Relaxed structures from a DFT study of these cases:
- a 2-atom Sn cluster on bare TaC(100)
- a single Sn adatom on bare TaC(100)
- a 3-atom Sn cluster on bare TaC(100)
- a 4-atom Sn cluster on bare TaC(100)
- a 5-atom Sn cluster on bare TaC(100)
- a 6-atom Sn cluster on bare TaC(100)

They can include metastable forms and reference structures, such as a clean host or a free molecule. Learned potentials proposed many of the starting structures, and made any amorphous part.

A slab (C52SnTa52), relaxed in r2SCAN+rVV10 with the first 52 atoms held:
105
Lattice="11.3545 0 0 0 11.3545 0 0 0 25.2" pbc="T T F"
C 0 0 2
Ta 2.184 0.437 2
C 4.367 0.873 2
Ta 6.551 1.31 2
C 8.734 1.747 2
Ta 10.918 2.184 2
C 1.747 2.62 2
Ta 3.93 3.057 2
C 6.114 3.494 2
Ta 8.298 3.93 2
C 10.481 4.367 2
Ta 1.31 4.804 2
C 3.494 5.24 2
Ta 5.677 5.677 2
C 7.861 6.114 2
Ta 10.044 6.551 2
C 0.873 6.987 2
Ta 3.057 7.424 2
C 5.24 7.861 2
Ta 7.424 8.298 2
C 9.608 8.734 2
Ta 0.437 9.171 2
C 2.62 9.608 2
Ta 4.804 10.044 2
C 6.987 10.481 2
Ta 9.171 10.918 2
Ta 0 0 4.227
C 2.184 0.437 4.227
Ta 4.367 0.873 4.227
C 6.551 1.31 4.227
Ta 8.734 1.747 4.227
C 10.918 2.184 4.227
Ta 1.747 2.62 4.227
C 3.93 3.057 4.227
Ta 6.114 3.494 4.227
C 8.298 3.93 4.227
Ta 10.481 4.367 4.227
C 1.31 4.804 4.227
Ta 3.494 5.24 4.227
C 5.677 5.677 4.227
Ta 7.861 6.114 4.227
C 10.044 6.551 4.227
Ta 0.873 6.987 4.227
C 3.057 7.424 4.227
Ta 5.24 7.861 4.227
C 7.424 8.298 4.227
Ta 9.608 8.734 4.227
C 0.437 9.171 4.227
Ta 2.62 9.608 4.227
C 4.804 10.044 4.227
Ta 6.987 10.481 4.227
C 9.171 10.918 4.227
Ta 2.175 0.42 6.418
Ta 6.553 1.313 6.402
Ta 10.92 2.178 6.392
Ta 3.933 3.055 6.402
Ta 8.294 3.933 6.402
Ta 1.307 4.81 6.392
Ta 5.675 5.675 6.402
Ta 10.052 6.568 6.418
Ta 3.039 7.433 6.418
Ta 7.429 8.3 6.392
Ta 4.798 10.042 6.392
Ta 9.188 10.91 6.418
C 0.001 0.001 6.497
C 4.366 0.87 6.478
C 8.737 1.746 6.478
C 1.748 2.616 6.477
C 6.114 3.494 6.476
C 10.479 4.371 6.477
C 3.49 5.241 6.478
C 7.861 6.117 6.478
C 0.872 6.987 6.497
C 5.236 7.859 6.477
C 9.607 8.736 6.497
Ta 0.437 9.171 6.476
C 2.621 9.607 6.497
C 6.992 10.483 6.477
Ta 4.369 0.879 8.55
Ta 8.729 1.748 8.55
Ta 1.752 2.624 8.545
Ta 6.114 3.494 8.549
Ta 10.476 4.364 8.545
Ta 3.499 5.239 8.55
Ta 7.859 6.109 8.55
Ta 5.244 7.856 8.545
Ta 6.984 10.486 8.545
Ta 11.346 0.038 8.605
Ta 0.881 6.949 8.605
Ta 9.569 8.726 8.605
C 0.437 9.171 8.597
Ta 2.658 9.616 8.605
C 2.195 0.451 8.708
C 6.553 1.311 8.724
C 10.918 2.184 8.73
C 3.931 3.054 8.724
C 8.297 3.933 8.724
C 1.31 4.803 8.73
C 5.674 5.677 8.724
C 10.033 6.537 8.708
C 3.071 7.413 8.708
C 7.423 8.298 8.73
C 4.804 10.044 8.73
C 9.156 10.929 8.708
Sn 0.437 9.171 10.809

A slab (C52SnTa52), relaxed in RPBE with the first 52 atoms held:
105
Lattice="11.3545 0 0 0 11.3545 0 0 0 25.2" pbc="T T F"
C 0 0 2
Ta 2.184 0.437 2
C 4.367 0.873 2
Ta 6.551 1.31 2
C 8.734 1.747 2
Ta 10.918 2.184 2
C 1.747 2.62 2
Ta 3.93 3.057 2
C 6.114 3.494 2
Ta 8.298 3.93 2
C 10.481 4.367 2
Ta 1.31 4.804 2
C 3.494 5.24 2
Ta 5.677 5.677 2
C 7.861 6.114 2
Ta 10.044 6.551 2
C 0.873 6.987 2
Ta 3.057 7.424 2
C 5.24 7.861 2
Ta 7.424 8.298 2
C 9.608 8.734 2
Ta 0.437 9.171 2
C 2.62 9.608 2
Ta 4.804 10.044 2
C 6.987 10.481 2
Ta 9.171 10.918 2
Ta 0 0 4.227
C 2.184 0.437 4.227
Ta 4.367 0.873 4.227
C 6.551 1.31 4.227
Ta 8.734 1.747 4.227
C 10.918 2.184 4.227
Ta 1.747 2.62 4.227
C 3.93 3.057 4.227
Ta 6.114 3.494 4.227
C 8.298 3.93 4.227
Ta 10.481 4.367 4.227
C 1.31 4.804 4.227
Ta 3.494 5.24 4.227
C 5.677 5.677 4.227
Ta 7.861 6.114 4.227
C 10.044 6.551 4.227
Ta 0.873 6.987 4.227
C 3.057 7.424 4.227
Ta 5.24 7.861 4.227
C 7.424 8.298 4.227
Ta 9.608 8.734 4.227
C 0.437 9.171 4.227
Ta 2.62 9.608 4.227
C 4.804 10.044 4.227
Ta 6.987 10.481 4.227
C 9.171 10.918 4.227
Ta 6.552 1.313 6.434
Ta 10.919 2.179 6.424
Ta 3.933 3.055 6.434
Ta 8.295 3.932 6.434
Ta 1.309 4.808 6.424
Ta 5.676 5.675 6.434
Ta 7.429 8.299 6.424
Ta 4.799 10.043 6.424
C 0 0.001 6.524
Ta 2.175 0.422 6.452
C 4.366 0.872 6.504
C 8.736 1.746 6.504
C 1.748 2.617 6.503
C 6.114 3.494 6.502
C 10.48 4.37 6.503
C 3.492 5.241 6.504
C 7.862 6.116 6.504
Ta 10.053 6.565 6.452
C 0.874 6.986 6.524
Ta 3.043 7.432 6.452
C 5.238 7.86 6.503
C 9.607 8.734 6.524
Ta 0.437 9.171 6.512
C 2.621 9.607 6.524
C 6.99 10.482 6.503
Ta 9.185 10.91 6.452
Ta 4.369 0.878 8.604
Ta 8.73 1.749 8.604
Ta 1.752 2.623 8.599
Ta 6.114 3.494 8.605
Ta 10.476 4.364 8.599
Ta 3.498 5.238 8.604
Ta 7.859 6.109 8.604
Ta 5.243 7.856 8.599
Ta 6.985 10.486 8.599
Ta 11.347 0.039 8.661
Ta 0.881 6.948 8.661
Ta 9.569 8.726 8.661
C 0.437 9.171 8.674
Ta 2.659 9.615 8.66
C 2.194 0.45 8.78
C 6.554 1.31 8.793
C 10.918 2.186 8.799
C 3.931 3.054 8.793
C 8.297 3.934 8.793
C 1.31 4.801 8.799
C 5.674 5.677 8.793
C 10.034 6.538 8.78
C 3.07 7.413 8.78
C 7.422 8.297 8.799
C 4.806 10.044 8.799
C 9.158 10.928 8.78
Sn 0.436 9.171 10.929

A slab (C52SnTa52), relaxed in PBEsol with the first 52 atoms held:
105
Lattice="11.3545 0 0 0 11.3545 0 0 0 25.2" pbc="T T F"
C 0 0 2
Ta 2.184 0.437 2
C 4.367 0.873 2
Ta 6.551 1.31 2
C 8.734 1.747 2
Ta 10.918 2.184 2
C 1.747 2.62 2
Ta 3.93 3.057 2
C 6.114 3.494 2
Ta 8.298 3.93 2
C 10.481 4.367 2
Ta 1.31 4.804 2
C 3.494 5.24 2
Ta 5.677 5.677 2
C 7.861 6.114 2
Ta 10.044 6.551 2
C 0.873 6.987 2
Ta 3.057 7.424 2
C 5.24 7.861 2
Ta 7.424 8.298 2
C 9.608 8.734 2
Ta 0.437 9.171 2
C 2.62 9.608 2
Ta 4.804 10.044 2
C 6.987 10.481 2
Ta 9.171 10.918 2
Ta 0 0 4.227
C 2.184 0.437 4.227
Ta 4.367 0.873 4.227
C 6.551 1.31 4.227
Ta 8.734 1.747 4.227
C 10.918 2.184 4.227
Ta 1.747 2.62 4.227
C 3.93 3.057 4.227
Ta 6.114 3.494 4.227
C 8.298 3.93 4.227
Ta 10.481 4.367 4.227
C 1.31 4.804 4.227
Ta 3.494 5.24 4.227
C 5.677 5.677 4.227
Ta 7.861 6.114 4.227
C 10.044 6.551 4.227
Ta 0.873 6.987 4.227
C 3.057 7.424 4.227
Ta 5.24 7.861 4.227
C 7.424 8.298 4.227
Ta 9.608 8.734 4.227
C 0.437 9.171 4.227
Ta 2.62 9.608 4.227
C 4.804 10.044 4.227
Ta 6.987 10.481 4.227
C 9.171 10.918 4.227
Ta 2.175 0.422 6.407
Ta 6.552 1.312 6.393
Ta 10.92 2.179 6.385
Ta 3.933 3.056 6.393
Ta 8.295 3.931 6.393
Ta 1.308 4.808 6.385
Ta 5.676 5.675 6.393
Ta 10.053 6.565 6.407
Ta 3.042 7.433 6.407
Ta 7.429 8.299 6.385
Ta 4.799 10.042 6.385
Ta 9.186 10.909 6.407
C 0 0.001 6.474
C 4.365 0.871 6.46
C 8.737 1.745 6.46
C 1.748 2.616 6.459
C 6.114 3.494 6.458
C 10.48 4.371 6.459
C 3.491 5.242 6.46
C 7.863 6.116 6.46
C 0.874 6.986 6.474
C 5.237 7.86 6.459
C 9.606 8.734 6.474
Ta 0.437 9.171 6.46
C 2.622 9.607 6.474
C 6.991 10.482 6.459
Ta 4.369 0.878 8.526
Ta 8.729 1.748 8.526
Ta 1.751 2.624 8.522
Ta 6.114 3.494 8.525
Ta 10.477 4.363 8.522
Ta 3.499 5.239 8.526
Ta 7.859 6.109 8.526
Ta 5.244 7.856 8.522
Ta 6.984 10.485 8.522
Ta 11.346 0.038 8.571
Ta 0.881 6.949 8.571
Ta 9.57 8.726 8.571
C 0.437 9.171 8.585
Ta 2.658 9.616 8.571
C 2.194 0.45 8.688
C 6.554 1.31 8.7
C 10.918 2.184 8.705
C 3.931 3.054 8.7
C 8.297 3.933 8.7
C 1.31 4.802 8.705
C 5.675 5.677 8.7
C 10.034 6.537 8.688
C 3.07 7.413 8.687
C 7.423 8.297 8.705
C 4.805 10.044 8.705
C 9.158 10.928 8.688
Sn 0.437 9.171 10.782

A slab (C52Sn2Ta52), relaxed in r2SCAN+rVV10 with the first 52 atoms held:
106
Lattice="11.3545 0 0 0 11.3545 0 0 0 25.2" pbc="T T F"
C 0 0 2
Ta 2.184 0.437 2
C 4.367 0.873 2
Ta 6.551 1.31 2
C 8.734 1.747 2
Ta 10.918 2.184 2
C 1.747 2.62 2
Ta 3.93 3.057 2
C 6.114 3.494 2
Ta 8.298 3.93 2
C 10.481 4.367 2
Ta 1.31 4.804 2
C 3.494 5.24 2
Ta 5.677 5.677 2
C 7.861 6.114 2
Ta 10.044 6.551 2
C 0.873 6.987 2
Ta 3.057 7.424 2
C 5.24 7.861 2
Ta 7.424 8.298 2
C 9.608 8.734 2
Ta 0.437 9.171 2
C 2.62 9.608 2
Ta 4.804 10.044 2
C 6.987 10.481 2
Ta 9.171 10.918 2
Ta 0 0 4.227
C 2.184 0.437 4.227
Ta 4.367 0.873 4.227
C 6.551 1.31 4.227
Ta 8.734 1.747 4.227
C 10.918 2.184 4.227
Ta 1.747 2.62 4.227
C 3.93 3.057 4.227
Ta 6.114 3.494 4.227
C 8.298 3.93 4.227
Ta 10.481 4.367 4.227
C 1.31 4.804 4.227
Ta 3.494 5.24 4.227
C 5.677 5.677 4.227
Ta 7.861 6.114 4.227
C 10.044 6.551 4.227
Ta 0.873 6.987 4.227
C 3.057 7.424 4.227
Ta 5.24 7.861 4.227
C 7.424 8.298 4.227
Ta 9.608 8.734 4.227
C 0.437 9.171 4.227
Ta 2.62 9.608 4.227
C 4.804 10.044 4.227
Ta 6.987 10.481 4.227
C 9.171 10.918 4.227
Ta 2.19 0.447 6.405
Ta 6.534 1.319 6.417
Ta 10.921 2.196 6.404
Ta 8.296 3.931 6.404
Ta 5.672 5.665 6.404
Ta 10.059 6.542 6.417
Ta 3.049 7.415 6.405
Ta 7.429 8.298 6.395
Ta 0.436 9.16 6.397
Ta 4.803 10.056 6.397
Ta 9.164 10.918 6.395
C 11.353 0 6.472
C 4.362 0.876 6.485
C 8.731 1.748 6.474
C 1.747 2.623 6.491
Ta 3.924 3.059 6.482
C 6.111 3.496 6.483
C 10.48 4.365 6.483
Ta 1.314 4.803 6.483
C 3.491 5.239 6.49
C 7.862 6.114 6.474
C 0.877 6.986 6.485
C 5.241 7.862 6.472
C 9.61 8.733 6.475
C 2.619 9.608 6.474
C 6.984 10.483 6.475
Ta 8.736 1.729 8.546
Ta 7.856 6.133 8.546
Ta 5.247 7.879 8.542
Ta 9.602 8.737 8.547
Ta 2.619 9.608 8.543
Ta 6.991 10.479 8.547
Ta 11.346 11.337 8.542
Ta 4.374 0.826 8.582
Ta 1.7 2.56 8.619
C 3.92 3.062 8.638
Ta 6.166 3.505 8.579
Ta 10.426 4.357 8.579
C 1.319 4.799 8.639
Ta 3.538 5.301 8.619
Ta 0.864 7.036 8.581
C 2.167 0.42 8.718
C 6.547 1.307 8.719
C 10.9 2.164 8.719
C 8.296 3.931 8.747
C 5.693 5.698 8.719
C 10.046 6.554 8.719
C 3.072 7.442 8.718
C 7.43 8.299 8.723
C 0.435 9.172 8.735
C 4.804 10.044 8.735
C 9.163 10.917 8.723
Sn 3.906 3.066 10.878
Sn 1.337 4.793 10.879

A slab (C52Sn2Ta52), relaxed in RPBE with the first 52 atoms held:
106
Lattice="11.3545 0 0 0 11.3545 0 0 0 25.2" pbc="T T F"
C 0 0 2
Ta 2.184 0.437 2
C 4.367 0.873 2
Ta 6.551 1.31 2
C 8.734 1.747 2
Ta 10.918 2.184 2
C 1.747 2.62 2
Ta 3.93 3.057 2
C 6.114 3.494 2
Ta 8.298 3.93 2
C 10.481 4.367 2
Ta 1.31 4.804 2
C 3.494 5.24 2
Ta 5.677 5.677 2
C 7.861 6.114 2
Ta 10.044 6.551 2
C 0.873 6.987 2
Ta 3.057 7.424 2
C 5.24 7.861 2
Ta 7.424 8.298 2
C 9.608 8.734 2
Ta 0.437 9.171 2
C 2.62 9.608 2
Ta 4.804 10.044 2
C 6.987 10.481 2
Ta 9.171 10.918 2
Ta 0 0 4.227
C 2.184 0.437 4.227
Ta 4.367 0.873 4.227
C 6.551 1.31 4.227
Ta 8.734 1.747 4.227
C 10.918 2.184 4.227
Ta 1.747 2.62 4.227
C 3.93 3.057 4.227
Ta 6.114 3.494 4.227
C 8.298 3.93 4.227
Ta 10.481 4.367 4.227
C 1.31 4.804 4.227
Ta 3.494 5.24 4.227
C 5.677 5.677 4.227
Ta 7.861 6.114 4.227
C 10.044 6.551 4.227
Ta 0.873 6.987 4.227
C 3.057 7.424 4.227
Ta 5.24 7.861 4.227
C 7.424 8.298 4.227
Ta 9.608 8.734 4.227
C 0.437 9.171 4.227
Ta 2.62 9.608 4.227
C 4.804 10.044 4.227
Ta 6.987 10.481 4.227
C 9.171 10.918 4.227
Ta 2.189 0.446 6.438
Ta 10.921 2.194 6.438
Ta 8.297 3.93 6.435
Ta 5.673 5.667 6.438
Ta 3.051 7.415 6.438
Ta 7.429 8.297 6.428
Ta 0.436 9.163 6.429
Ta 4.804 10.052 6.43
Ta 9.165 10.918 6.428
C 11.353 0 6.499
C 4.363 0.874 6.515
Ta 6.537 1.317 6.45
C 8.731 1.747 6.5
C 1.747 2.623 6.522
Ta 3.925 3.058 6.513
C 6.112 3.496 6.512
C 10.482 4.365 6.512
Ta 1.314 4.803 6.513
C 3.492 5.238 6.522
C 7.863 6.114 6.5
Ta 10.057 6.544 6.45
C 0.877 6.987 6.515
C 5.242 7.861 6.499
C 9.61 8.733 6.502
C 2.62 9.608 6.5
C 6.985 10.482 6.502
Ta 4.375 0.828 8.638
Ta 8.736 1.731 8.601
Ta 6.162 3.503 8.635
Ta 10.432 4.358 8.635
Ta 7.859 6.13 8.601
Ta 0.866 7.033 8.638
Ta 5.248 7.875 8.597
Ta 9.604 8.737 8.603
Ta 2.62 9.608 8.597
Ta 6.991 10.478 8.603
Ta 11.347 11.34 8.597
Ta 1.707 2.567 8.678
C 3.921 3.061 8.713
C 1.319 4.8 8.713
Ta 3.534 5.293 8.678
C 2.169 0.42 8.79
C 6.548 1.306 8.79
C 10.9 2.166 8.791
C 8.297 3.93 8.816
C 5.694 5.695 8.791
C 10.046 6.555 8.79
C 3.071 7.441 8.79
C 7.431 8.298 8.793
C 0.435 9.174 8.805
C 4.805 10.042 8.805
C 9.164 10.918 8.793
Sn 3.924 3.053 11.005
Sn 1.32 4.806 11.005

A slab (C52Sn2Ta52), relaxed in PBEsol with the first 52 atoms held:
106
Lattice="11.3545 0 0 0 11.3545 0 0 0 25.2" pbc="T T F"
C 0 0 2
Ta 2.184 0.437 2
C 4.367 0.873 2
Ta 6.551 1.31 2
C 8.734 1.747 2
Ta 10.918 2.184 2
C 1.747 2.62 2
Ta 3.93 3.057 2
C 6.114 3.494 2
Ta 8.298 3.93 2
C 10.481 4.367 2
Ta 1.31 4.804 2
C 3.494 5.24 2
Ta 5.677 5.677 2
C 7.861 6.114 2
Ta 10.044 6.551 2
C 0.873 6.987 2
Ta 3.057 7.424 2
C 5.24 7.861 2
Ta 7.424 8.298 2
C 9.608 8.734 2
Ta 0.437 9.171 2
C 2.62 9.608 2
Ta 4.804 10.044 2
C 6.987 10.481 2
Ta 9.171 10.918 2
Ta 0 0 4.227
C 2.184 0.437 4.227
Ta 4.367 0.873 4.227
C 6.551 1.31 4.227
Ta 8.734 1.747 4.227
C 10.918 2.184 4.227
Ta 1.747 2.62 4.227
C 3.93 3.057 4.227
Ta 6.114 3.494 4.227
C 8.298 3.93 4.227
Ta 10.481 4.367 4.227
C 1.31 4.804 4.227
Ta 3.494 5.24 4.227
C 5.677 5.677 4.227
Ta 7.861 6.114 4.227
C 10.044 6.551 4.227
Ta 0.873 6.987 4.227
C 3.057 7.424 4.227
Ta 5.24 7.861 4.227
C 7.424 8.298 4.227
Ta 9.608 8.734 4.227
C 0.437 9.171 4.227
Ta 2.62 9.608 4.227
C 4.804 10.044 4.227
Ta 6.987 10.481 4.227
C 9.171 10.918 4.227
Ta 2.191 0.445 6.397
Ta 6.536 1.317 6.407
Ta 10.92 2.194 6.396
Ta 8.3 3.93 6.394
Ta 5.678 5.665 6.396
Ta 10.062 6.543 6.407
Ta 3.052 7.414 6.397
Ta 7.431 8.297 6.389
Ta 0.438 9.161 6.389
Ta 4.806 10.052 6.389
Ta 9.167 10.917 6.389
C 0 0 6.456
C 4.364 0.871 6.468
C 8.73 1.746 6.458
C 1.747 2.622 6.469
Ta 3.927 3.056 6.464
C 6.115 3.495 6.467
C 10.484 4.365 6.467
Ta 1.318 4.804 6.464
C 3.498 5.238 6.469
C 7.868 6.113 6.458
C 0.879 6.988 6.468
C 5.243 7.859 6.456
C 9.611 8.732 6.459
C 2.622 9.607 6.457
C 6.986 10.482 6.459
Ta 8.737 1.729 8.524
Ta 7.86 6.131 8.524
Ta 5.25 7.876 8.52
Ta 9.605 8.736 8.525
Ta 2.622 9.607 8.521
Ta 6.993 10.478 8.525
Ta 11.348 11.338 8.52
Ta 4.375 0.827 8.557
Ta 1.704 2.561 8.585
C 3.92 3.062 8.617
Ta 6.165 3.504 8.555
Ta 10.433 4.356 8.556
C 1.324 4.797 8.617
Ta 3.539 5.298 8.585
Ta 0.868 7.033 8.558
C 2.169 0.419 8.696
C 6.548 1.306 8.697
C 10.902 2.165 8.697
C 8.299 3.93 8.72
C 5.696 5.695 8.697
C 10.049 6.553 8.697
C 3.074 7.44 8.696
C 7.433 8.298 8.7
C 0.437 9.172 8.711
C 4.806 10.042 8.711
C 9.165 10.916 8.7
Sn 3.909 3.065 10.843
Sn 1.331 4.796 10.842

A slab (C52Sn3Ta52), relaxed in r2SCAN+rVV10 with the first 52 atoms held:
107
Lattice="11.3545 0 0 0 11.3545 0 0 0 25.2" pbc="T T F"
C 0 0 2
Ta 2.184 0.437 2
C 4.367 0.873 2
Ta 6.551 1.31 2
C 8.734 1.747 2
Ta 10.918 2.184 2
C 1.747 2.62 2
Ta 3.93 3.057 2
C 6.114 3.494 2
Ta 8.298 3.93 2
C 10.481 4.367 2
Ta 1.31 4.804 2
C 3.494 5.24 2
Ta 5.677 5.677 2
C 7.861 6.114 2
Ta 10.044 6.551 2
C 0.873 6.987 2
Ta 3.057 7.424 2
C 5.24 7.861 2
Ta 7.424 8.298 2
C 9.608 8.734 2
Ta 0.437 9.171 2
C 2.62 9.608 2
Ta 4.804 10.044 2
C 6.987 10.481 2
Ta 9.171 10.918 2
Ta 0 0 4.227
C 2.184 0.437 4.227
Ta 4.367 0.873 4.227
C 6.551 1.31 4.227
Ta 8.734 1.747 4.227
C 10.918 2.184 4.227
Ta 1.747 2.62 4.227
C 3.93 3.057 4.227
Ta 6.114 3.494 4.227
C 8.298 3.93 4.227
Ta 10.481 4.367 4.227
C 1.31 4.804 4.227
Ta 3.494 5.24 4.227
C 5.677 5.677 4.227
Ta 7.861 6.114 4.227
C 10.044 6.551 4.227
Ta 0.873 6.987 4.227
C 3.057 7.424 4.227
Ta 5.24 7.861 4.227
C 7.424 8.298 4.227
Ta 9.608 8.734 4.227
C 0.437 9.171 4.227
Ta 2.62 9.608 4.227
C 4.804 10.044 4.227
Ta 6.987 10.481 4.227
C 9.171 10.918 4.227
Ta 2.181 0.423 6.413
Ta 6.549 1.304 6.389
Ta 10.921 2.191 6.401
Ta 3.923 3.054 6.39
Ta 8.305 3.939 6.399
Ta 1.299 4.808 6.399
Ta 5.682 5.687 6.406
Ta 3.053 7.435 6.408
Ta 4.807 10.032 6.411
Ta 9.175 10.914 6.408
C 11.352 0.003 6.486
C 4.368 0.869 6.476
C 8.736 1.748 6.477
C 1.745 2.618 6.474
C 6.112 3.495 6.471
C 10.479 4.371 6.483
C 3.492 5.241 6.471
C 7.862 6.118 6.487
Ta 10.041 6.557 6.481
C 0.872 6.991 6.486
C 5.239 7.857 6.481
Ta 7.428 8.3 6.465
C 9.608 8.733 6.496
Ta 0.434 9.168 6.465
C 2.622 9.606 6.482
C 6.99 10.482 6.484
Ta 4.366 0.879 8.548
Ta 8.723 1.754 8.545
Ta 1.762 2.619 8.545
Ta 6.102 3.477 8.539
Ta 3.507 5.22 8.542
Ta 11.342 0.059 8.585
Ta 10.491 4.32 8.57
Ta 7.805 6.053 8.598
Ta 0.947 6.947 8.595
Ta 5.2 7.842 8.58
C 7.427 8.297 8.63
Ta 9.597 8.8 8.646
C 0.439 9.167 8.63
Ta 2.661 9.627 8.584
Ta 6.975 10.533 8.582
C 2.193 0.441 8.714
C 6.55 1.314 8.732
C 10.917 2.185 8.749
C 3.927 3.05 8.723
C 8.288 3.93 8.725
C 1.315 4.796 8.727
C 5.663 5.658 8.717
C 10.04 6.561 8.682
C 3.073 7.409 8.73
C 4.799 10.05 8.725
C 9.168 10.945 8.704
Sn 7.348 8.306 10.873
Sn 0.508 9.2 10.873
Sn 10.029 6.626 10.954

A slab (C52Sn3Ta52), relaxed in r2SCAN+rVV10 with the first 52 atoms held:
107
Lattice="11.3545 0 0 0 11.3545 0 0 0 25.2" pbc="T T F"
C 0 0 2
Ta 2.184 0.437 2
C 4.367 0.873 2
Ta 6.551 1.31 2
C 8.734 1.747 2
Ta 10.918 2.184 2
C 1.747 2.62 2
Ta 3.93 3.057 2
C 6.114 3.494 2
Ta 8.298 3.93 2
C 10.481 4.367 2
Ta 1.31 4.804 2
C 3.494 5.24 2
Ta 5.677 5.677 2
C 7.861 6.114 2
Ta 10.044 6.551 2
C 0.873 6.987 2
Ta 3.057 7.424 2
C 5.24 7.861 2
Ta 7.424 8.298 2
C 9.608 8.734 2
Ta 0.437 9.171 2
C 2.62 9.608 2
Ta 4.804 10.044 2
C 6.987 10.481 2
Ta 9.171 10.918 2
Ta 0 0 4.227
C 2.184 0.437 4.227
Ta 4.367 0.873 4.227
C 6.551 1.31 4.227
Ta 8.734 1.747 4.227
C 10.918 2.184 4.227
Ta 1.747 2.62 4.227
C 3.93 3.057 4.227
Ta 6.114 3.494 4.227
C 8.298 3.93 4.227
Ta 10.481 4.367 4.227
C 1.31 4.804 4.227
Ta 3.494 5.24 4.227
C 5.677 5.677 4.227
Ta 7.861 6.114 4.227
C 10.044 6.551 4.227
Ta 0.873 6.987 4.227
C 3.057 7.424 4.227
Ta 5.24 7.861 4.227
C 7.424 8.298 4.227
Ta 9.608 8.734 4.227
C 0.437 9.171 4.227
Ta 2.62 9.608 4.227
C 4.804 10.044 4.227
Ta 6.987 10.481 4.227
C 9.171 10.918 4.227
Ta 2.162 0.447 6.409
Ta 6.555 1.322 6.388
Ta 3.93 3.07 6.404
Ta 1.31 4.791 6.404
Ta 10.04 6.538 6.388
Ta 3.078 7.414 6.408
Ta 7.413 8.283 6.404
Ta 0.44 9.183 6.383
Ta 4.801 10.031 6.383
Ta 9.181 10.934 6.404
C 11.349 0.002 6.484
C 4.361 0.872 6.473
C 8.729 1.752 6.494
Ta 10.907 2.186 6.482
C 1.744 2.622 6.484
C 6.117 3.492 6.493
Ta 8.297 3.931 6.501
C 10.477 4.367 6.492
C 3.496 5.239 6.483
Ta 5.688 5.673 6.483
C 7.866 6.111 6.494
C 0.879 6.988 6.474
C 5.245 7.857 6.484
C 9.607 8.736 6.472
C 2.62 9.608 6.475
C 6.988 10.48 6.472
Ta 4.364 0.85 8.539
Ta 0.876 7.011 8.539
Ta 9.611 8.745 8.539
Ta 2.62 9.607 8.545
Ta 6.984 10.471 8.54
Ta 8.694 1.683 8.618
C 10.904 2.189 8.623
Ta 1.794 2.614 8.584
Ta 6.062 3.438 8.615
Ta 10.533 4.423 8.615
Ta 3.446 5.247 8.583
C 5.691 5.671 8.623
Ta 7.9 6.178 8.617
Ta 5.229 7.905 8.585
Ta 0.011 11.31 8.585
C 2.186 0.429 8.709
C 6.532 1.288 8.726
C 3.918 3.039 8.731
C 8.297 3.93 8.678
C 1.323 4.821 8.731
C 10.063 6.572 8.725
C 3.054 7.431 8.709
C 7.436 8.314 8.72
C 0.443 9.172 8.728
C 4.798 10.043 8.729
C 9.158 10.902 8.72
Sn 10.958 2.144 10.852
Sn 5.635 5.718 10.852
Sn 8.297 3.93 10.951

A slab (C52Sn3Ta52), relaxed in RPBE with the first 52 atoms held:
107
Lattice="11.3545 0 0 0 11.3545 0 0 0 25.2" pbc="T T F"
C 0 0 2
Ta 2.184 0.437 2
C 4.367 0.873 2
Ta 6.551 1.31 2
C 8.734 1.747 2
Ta 10.918 2.184 2
C 1.747 2.62 2
Ta 3.93 3.057 2
C 6.114 3.494 2
Ta 8.298 3.93 2
C 10.481 4.367 2
Ta 1.31 4.804 2
C 3.494 5.24 2
Ta 5.677 5.677 2
C 7.861 6.114 2
Ta 10.044 6.551 2
C 0.873 6.987 2
Ta 3.057 7.424 2
C 5.24 7.861 2
Ta 7.424 8.298 2
C 9.608 8.734 2
Ta 0.437 9.171 2
C 2.62 9.608 2
Ta 4.804 10.044 2
C 6.987 10.481 2
Ta 9.171 10.918 2
Ta 0 0 4.227
C 2.184 0.437 4.227
Ta 4.367 0.873 4.227
C 6.551 1.31 4.227
Ta 8.734 1.747 4.227
C 10.918 2.184 4.227
Ta 1.747 2.62 4.227
C 3.93 3.057 4.227
Ta 6.114 3.494 4.227
C 8.298 3.93 4.227
Ta 10.481 4.367 4.227
C 1.31 4.804 4.227
Ta 3.494 5.24 4.227
C 5.677 5.677 4.227
Ta 7.861 6.114 4.227
C 10.044 6.551 4.227
Ta 0.873 6.987 4.227
C 3.057 7.424 4.227
Ta 5.24 7.861 4.227
C 7.424 8.298 4.227
Ta 9.608 8.734 4.227
C 0.437 9.171 4.227
Ta 2.62 9.608 4.227
C 4.804 10.044 4.227
Ta 6.987 10.481 4.227
C 9.171 10.918 4.227
Ta 2.166 0.445 6.441
Ta 6.556 1.32 6.422
Ta 3.931 3.067 6.436
Ta 1.309 4.793 6.436
Ta 10.04 6.54 6.422
Ta 3.074 7.416 6.441
Ta 7.415 8.286 6.438
Ta 0.439 9.179 6.415
Ta 4.802 10.035 6.415
Ta 9.179 10.93 6.438
C 11.351 0 6.513
C 4.363 0.873 6.499
C 8.73 1.75 6.526
Ta 10.909 2.185 6.511
C 1.745 2.622 6.513
C 6.117 3.493 6.523
Ta 8.297 3.931 6.528
C 10.478 4.367 6.524
C 3.496 5.239 6.512
Ta 5.687 5.674 6.512
C 7.864 6.112 6.525
C 0.878 6.987 6.499
C 5.244 7.859 6.513
C 9.607 8.735 6.498
C 2.62 9.608 6.502
C 6.988 10.48 6.498
Ta 4.363 0.855 8.593
Ta 1.79 2.616 8.638
Ta 3.451 5.245 8.637
Ta 0.877 7.006 8.593
Ta 5.232 7.905 8.64
Ta 9.611 8.742 8.593
Ta 2.62 9.608 8.6
Ta 6.984 10.473 8.594
Ta 0.009 11.31 8.64
Ta 8.699 1.691 8.676
C 10.905 2.187 8.698
Ta 6.07 3.445 8.672
Ta 10.524 4.416 8.672
C 5.689 5.673 8.698
Ta 7.896 6.17 8.676
C 2.186 0.43 8.781
C 6.532 1.29 8.798
C 3.919 3.042 8.803
C 8.297 3.93 8.753
C 1.322 4.819 8.803
C 10.063 6.571 8.798
C 3.055 7.431 8.781
C 7.435 8.315 8.793
C 0.443 9.169 8.798
C 4.798 10.046 8.798
C 9.16 10.9 8.793
Sn 10.981 2.127 10.977
Sn 5.615 5.734 10.977
Sn 8.298 3.931 11.083
